In-Ga-O in the amorphous phase (In:Ga at. ratio 1:5), O atom (bonded to 1 In and 2 Ga at 1.88 to 2.07 Å), quenched structure 8, no defects
functional: r2SCAN
remark: such values missed their lab check; a learned potential made the glass
C_Q (e²qQ/h) of ¹⁷O: 4.06 MHz
EFG asymmetry parameter η: 0.37

cubic trimolybdenum silicide (Mo$_3$Si) in Pm$\bar{3}$n, No. 223, free-standing 1.16 nm thick (100) film, 9 atomic planes, Mo/Si termination top and bottom, 300 K, I ∥ less conductive in-plane <100> axis
functional: r2SCAN
remark: not checked against measurements
G$_{ball}$/W (ΔE$_F$ = -0.2 eV): 10.2 G₀/nm
G$_{ball}$/W (ΔE$_F$ = -0.1 eV): 10.9 G₀/nm
G$_{ball}$/W (ΔE$_F$ = +0.1 eV): 10.9 G₀/nm
G$_{ball}$/W (ΔE$_F$ = +0.2 eV): 11.2 G₀/nm

Ga-Zn-O in the amorphous phase (Ga:Zn at. ratio 2:1), Ga atom (bonded to 5 O; to 4 O without the defect; 2.40 Å from the defect) at interstitial H (charge -1; as a hydroxyl; nearest metals Ga at 2.4 Å, Zn at 2.7 Å, Ga at 2.7 Å, Ga at 3.0 Å and Zn at 3.1 Å)
functional: LAK on r2SCAN geometries
remark: such values missed their lab check; a learned potential made the glass; metals trap two of the electrons; the sign means little, as η is near 1
quadrupole interaction constant C_Q of the ⁷¹Ga nucleus: 15.1 MHz

4H-carborundum in P6$_3$mc, No. 186, Ge–vacancy defect pair (Ge$_{\mathrm{Si}}$–V$_{\mathrm{C}}$), hk pair with h on the Si sublattice and k on the C sublattice, net magnetic moment 1 μB when the charge is +1 and 0 μB when it is 0
functional: HSE06
remark: such values missed their lab check
spectral width of the emission at T = 0 K (e⁻ capture, initial q = +1): 0.38 eV
luminescence band width at 0 K for capture of a hole by the defect with charge 0: 0.41 eV

a free-standing (011) film of 8 cation layers cut from polar orthorhombic (Pca21) ZrO2, polar axis c, with 3 × (O added as a peroxide) on each face per 38 Å² cell
functional: LDA on r2SCAN+rVV10 geometries
remark: not checked against measurements; includes the effect of the field from its faces' net charge; the bare film is only metastable
energy to add oxygen from O$_2$ to the adsorbate-free film as peroxide, per added atom (negative if downhill): -0.001 eV

a-SiO$_2$ with 4.1 surface OH sites per nm², band of the Si-O stretch of OH bonded to Si (mixed with the antisymmetric Si-O stretch of OH bonded to Si; bend of OH bonded to Si; the higher in wavenumber of 2 such; one mode per cell), cell area 1.5 nm²
functional: r2SCAN+rVV10
remark: not checked against measurements; one small patch, and a learned potential made the glass
IR band intensity per simulation cell (electric field along the surface normal): 7.2 km/mol

initially clean Cu(111) with 13.7 H atoms added per nm², recoil ejection of CuH from the surface, CuH kicked as a unit along the outward surface normal, shared ligands included, bound by 9 Cu-Cu, 2 Cu-H and 2 H-Cu bonds, Cu 0.79 Å below the topmost atom, 0.66 nm² supercell, T = 0 K
functional: r2SCAN molecular dynamics
remark: this method missed its lab check on differences between elements' cohesive energies; it passes close to another atom
threshold recoil energy (at which the Cu leaves as Cu): 5.53 eV

monoclinic HfO$_2$($\bar{1}$11) after fluorination to a coverage of 18.3 F/nm², one impact of a neutral 75 eV Ar atom, incident along the normal, aimed at a point 0.1 Å from the middle of the widest gap between the top atoms, on a line that passes 1.73 Å from F 1.0 Å above the top and 1.85 Å from F 0.3 Å above the top, slab at 0 K
functional: r2SCAN molecular dynamics
remark: one trajectory, not a mean
maximum E$_{recoil}$ over all F atoms of the slab: 15.70 eV

wurtzite-structure GaN containing 16.7 at.% strontium and 16.7 at.% germanium relative to total cations, zero external stress, random alloy modelled by one Ga$_{32}$Sr$_8$Ge$_8$N$_{48}$ SQS
functional: HSE06 on r2SCAN+rVV10 geometries
remark: this method missed its lab check
calculated band gap (counting any defect levels): 1.8 eV

elementary step SiH$_3$CH$_3$* → CH$_3$* + SiH$_3$* on CoSi(100) (Co/Si termination) precovered with 1.3 N,N'-diisopropylacetamidinate per nm², 1.56 nm² cell, iPr-amd: N,N'-diisopropylacetamidinate
functional: rev-vdW-DF2
remark: this method missed its lab check on clean surfaces' barriers; the barrier may be too high, as the path starts above the reactants' lowest state; the clean surface was searched harder than the layer; the clean surface's cell may differ in width; the clean surface's value is doubtful
change in apparent activation energy relative to the clean surface, both measured from the gas phase: 0.22 eV

reduced-density amorphous InGaZnO$_4$ (ρ = 5.24 g cm⁻³), H atom (neighbours Zn at 1.64 Å (which has 2 O), Zn at 1.71 Å (3 O); nearest O at 2.79 and 3.03 Å) at an O vacancy holding one H (charge 0; as H on metal; the missing O was bonded to 2 Ga and 1 Zn; nearest metals Zn at 1.6 Å, Ga at 1.9 Å, Ga at 2.7 Å, Zn at 2.8 Å and Zn at 3.6 Å)
functional: r2SCAN
remark: not checked against measurements; a learned potential made the glass; this form is never the stable one in HSE06
isotropic ¹H HFCC: 79.6 MHz
¹H hyperfine interaction along the principal axis of weakest coupling: 75.9 MHz
principal ¹H hyperfine coupling constant of intermediate magnitude: 77.3 MHz
¹H HFCC (largest-magnitude principal component): 85.7 MHz

2H-tungsten(IV) sulfide, S-site C, 2H polytype, at the measured lattice, charge -2, C3v symmetry, local vibrational mode: the 2nd highest of 3
functional: PBEsol
harmonic vibrational frequency: 609 cm-1

reaction Ti(CH3)2Cp2* → Ti(CH3)2(Cp)* + (Cp)* on Si-terminated C54-TiSi2(111) precovered with 8.8 Cl per nm², surface cell area 1.82 nm²
functional: rev-vdW-DF2
remark: this method missed its lab check on clean surfaces' barriers; the barrier may be far too high, as the path may not begin at the reactant's lowest pose; the surface itself rearranges; counts from the reactant's rearranged layer; the top may be too high, as its layer is in a higher form than the reactant's; may include a further rebuilding of the surface; a lower path may have been missed; only an estimate, as no saddle converged
E$_{TS}$ − E(gas-phase reactant): 1.19 eV

layered perovskite Sr$_5$Ti$_4$O$_{13}$ (Ruddlesden-Popper type) with Ca occupying 1 of the Sr sites in every 2 formula units, at zero stress, P1 phase, undistorted RP axes with a ≤ b
functional: LDA
remark: not checked against measurements; includes local shifts around the defects
average polar displacement of Ti along a: 0.002 angstrom
site-averaged Ti polar displacement δ$_b$: 0.013 angstrom
mean polar displacement Δ_Ti along c: 0.001 angstrom

amorphous Al$_2$O$_3$ sandwiched between TiN(001) electrodes, Ti atom (bonded to 5 N at 2.03 to 2.14 Å and 1 O at 2.21 Å; bonded to the added O; 4.2 Å into the electrode from the electrode's outer plane) at O on N's site (4.2 Å into the electrode from the electrode's outer plane) in a stack
functional: r2SCAN ΔSCF
remark: atoms' shifts narrowly missed their lab check; one small model of the interface; the stack has a lower, rebuilt form
Ti 2p binding energy shift with respect to the same atom without the defect: -0.03 eV

rock-salt magnesium monoxide, Ti–vacancy defect pair (Ti$_{\mathrm{Mg}}$–V$_{\mathrm{Mg}}$), charge +2, spin 1, about C2v symmetry, nucleus: Mg with 6 O at 2.06 to 2.13 Å, 2.13 Å from the atom with the most spin
functional: PBEsol on HSE06 geometries
remark: HSE06, which gave the structure, may spread the hole too far; the isotropic part lacks core polarization
isotropic HFCC of magnesium-25: 1.73 MHz
²⁵Mg axial hyperfine parameter b (A∥ = a + 2b): 0.08 MHz

activated complex for oxygen diffusion into the (111) face of palladium, most weakly bound O adatom at a coverage of 15.1 atoms/nm² (9 per cell), the rest remaining adsorbed, between its most stable surface site and its most stable subsurface site within 2.15 Å of the surface
functional: rev-vdW-DF2
remark: the highest saddle may be that of a move along the surface; rough, as the saddle is mainly a motion of other atoms; the saddle leads to a state with a displaced host atom
lower of the two O vibrational frequencies perpendicular to the path (host atoms fixed): 394 cm-1
frozen-host vibration frequency of the oxygen atom for the harder of its two modes transverse to the path: 462 cm-1

GaN(10-10), with one F on each top Ga and one H on each top N, Mo atom (in Cl2MoO2; bonded to 2 O and 2 Cl, and to 2 F of the surface) of reacted MoO2Cl2 (turned into Cl2FMoO2 (with F from the slab, on F and Ga)), coverage = 1.01/nm2
functional: r2SCAN ΔSCF on r2SCAN+rVV10 geometries
remark: its lab check passed, but had no case like this; its calibration, in a metal, may not carry over; other products may be lower; less sure, as electrons probably drifted into a level that the hole pulls down; functionals disagree widely; less sure for a transition metal in a compound
Mo 3d5/2 core-level binding energy (CLBE, from the surface's pre-adsorption vacuum level, aligned to one measured peak): 239.01 eV

cubic aluminum monophosphide (AlP) in F$\bar{4}$3m, No. 216, cleavage on the (100) plane, complementary Al- and P-terminated surfaces, initial interplanar distance 1.37 Å at the cleavage plane
functional: r2SCAN
remark: on a k-mesh that may miss the band edges
calculated E$_g$ with the two halves rigidly pulled apart by 1.05 Å: 0.00 eV
calculated E$_g$ with the two halves rigidly pulled apart by 1.4 Å: 0.00 eV
calculated E$_g$ with the two halves rigidly pulled apart by 1.9 Å: 0.00 eV
calculated E$_g$ with the two halves rigidly pulled apart by 2.6 Å: 0.00 eV
calculated E$_g$ with the two halves rigidly pulled apart by 3.6 Å: 0.00 eV

polar Pca2₁ phase of Hf$_{0.5}$Zr$_{0.5}$O$_2$ with 6.25 cat.% La and 3.12 cat.% W, zero external stress, random alloy modelled by one Zr$_{15}$Hf$_{14}$La$_2$WO$_{64}$ SQS
functional: HSE06
remark: not checked against measurements
calculated band gap (counting any defect levels): 4.2 eV

alpha-Al2O3 in R-3c, interstitial Ag, net spin 2 μB at charge +3 and 1 μB at charge +2
functional: DD-r2SCAN
remark: the same atoms are lower as another defect
ΔQ in the one-dimensional configuration coordinate diagram (+3/+2): 1.37 amu^½ Å
largest atom displacement on changing charge state, +3/+2: 0.14 angstrom

β-Si$_3$N$_4$(0001) with NH$_2$ and NH coverages of 6.0 and 6.0 nm⁻², band of the C-H stretch of CH bonded to two C and Ru (5 modes per cell) at the reacting site after the step N-H* + RuCp2 → N-Ru(C5H5)* + CpH, cell area 1.5 nm²
functional: r2SCAN+rVV10
remark: such values missed their lab check in r2SCAN+rVV10; the product may have lower forms
intensity-weighted mean harmonic frequency: 3203 cm-1
Morse estimate of the anharmonic vibrational wave number: 3075 cm-1
vibrational wavenumber in the harmonic approximation with hydrogen exchanged for deuterium: 2373 cm-1

wurtzite AlN in P63mc, Zn on Al's site next to a vacancy of N, net spin 0 μB at charge 0 and 1 μB at charge -1
functional: HSE06
(0/-1) CTL above the VBM: 4.87 eV
(0/-1) CTL below the CBM: 0.72 eV

a-In–Ga–Zn–O with cation ratio In:Ga:Zn = 1:4:1, O atom (neighbours Ga at 1.94 Å (which has 5 O), In at 2.13 Å (5 O), Ga at 2.15 Å (5 O), In at 2.18 Å (6 O); 2.41 Å from the defect) at an O vacancy holding one H (charge +1; as H on metal; the missing O was bonded to 1 In, 2 Ga and 1 Zn; nearest metals Ga at 1.8 Å, Zn at 2.1 Å, Ga at 2.3 Å, In at 2.4 Å and Ga at 3.5 Å)
functional: HSE06 ΔSCF on r2SCAN geometries
remark: not checked against measurements; a learned potential made the glass; without the cell's charged background, about 0.2 eV higher per unit of positive charge
O 1s core-level shift (CLS) from the mean O binding energy in the pristine film: 0.34 eV